Compound; Space group; Case; Method; Result
trigonal MgBe2N2; P-3m1; -; DFT (r2SCAN); computed Kane parameter Ep for the transition across the lowest direct bandgap 6.38 eV
kesterite-type Cu2ZnGeSe4; -; gap: HSE06, wavelength: 954, thickness: 500; DFT (r2SCAN); computed Kane parameter Ep for the transition across the lowest direct bandgap 1.81 eV
orthorhombic TlAgTe; Pnma; gap: HSE06, wavelength: 589, thickness: 500; r²SCAN+rVV10; computed Kane parameter Ep for the transition across the lowest direct bandgap 0.30 eV
hexagonal K2Te2; P-62m; -; r²SCAN+rVV10; computed Kane parameter Ep for the transition across the lowest direct bandgap 0.05 eV
ilmenite AgSbO3; R-3; -; r²SCAN+rVV10; computed Kane parameter Ep for the transition across the lowest direct bandgap 0.21 eV
trigonal Cd2OBr2; P3m1; -; r²SCAN+rVV10; "computed Kane parameter Ep for the transition across the lowest direct bandgap 0.24 eV; computed offset of the absorption edge above Eg 0.95 eV"
orthorhombic Ba2HgAs2; Ibam; -; r²SCAN+rVV10; computed Kane parameter Ep for the transition across the lowest direct bandgap 0.01 eV
orthorhombic Na2CuGaP2; Pmmn; -; r²SCAN+rVV10; computed Kane parameter Ep for the transition across the lowest direct bandgap 1.31 eV
trigonal Li3LuBi2S6; P-3m1; -; r²SCAN+D4; "computed Kane parameter Ep for the transition across the lowest direct bandgap 0.60 eV; computed offset of the absorption edge above Eg 0.52 eV"
rhombohedral AlBO3; R-3c; -; DFT (r2SCAN); computed Kane parameter Ep for the transition across the lowest direct bandgap 4.50 eV
ScSiTe3; R-3; -; r²SCAN+rVV10; "computed Kane parameter Ep for the transition across the lowest direct bandgap 0.19 eV; computed offset of the absorption edge above Eg 0.43 eV"
monoclinic KNbO2F2; P21/m; gap: HSE06, wavelength: 589, thickness: 500; r²SCAN+rVV10; computed Kane parameter Ep for the transition across the lowest direct bandgap 0.00 eV
tetragonal Cs2VOF5; I4mm; -; DFT (r2SCAN); computed Kane parameter Ep for the transition across the lowest direct bandgap 0.00 eV
cubic SnF3; Fm-3m; -; r²SCAN+rVV10; computed Kane parameter Ep for the transition across the lowest direct bandgap 3.81 eV
3R-AgInO2; -; -; r²SCAN+rVV10; computed Kane parameter Ep for the transition across the lowest direct bandgap 0.00 eV
monoclinic Rb3BN2; C2/c; -; r²SCAN+rVV10; computed Kane parameter Ep for the transition across the lowest direct bandgap 0.00 eV
tetragonal Sn2Ta2O7; I41md; -; DFT (r2SCAN); computed Kane parameter Ep for the transition across the lowest direct bandgap 0.56 eV
cubic Tl2SBr6; Fm-3m; -; r²SCAN+rVV10; "computed Kane parameter Ep for the transition across the lowest direct bandgap 1.17 eV; computed offset of the absorption edge above Eg 0.36 eV"
ZB InP; -; -; r²SCAN+rVV10; computed Kane parameter Ep for the transition across the lowest direct bandgap 13.37 eV
tetragonal KAuSe2; P4/mbm; -; r²SCAN+rVV10; "computed Kane parameter Ep for the transition across the lowest direct bandgap 0.02 eV; computed offset of the absorption edge above Eg 0.57 eV"
rhombohedral LiBiSe2; R-3m; gap: HSE06, wavelength: 589, thickness: 500; DFT (r2SCAN); computed Kane parameter Ep for the transition across the lowest direct bandgap 0.85 eV
Ca4SbCl5; C2/m; -; r²SCAN+rVV10; computed Kane parameter Ep for the transition across the lowest direct bandgap 1.25 eV
orthorhombic K3NaHfTe4; Pnma; -; r²SCAN+rVV10; computed Kane parameter Ep for the transition across the lowest direct bandgap 0.00 eV
wolframite-type MgMoO4; P2/c; -; DFT (r2SCAN); computed Kane parameter Ep for the transition across the lowest direct bandgap 0.89 eV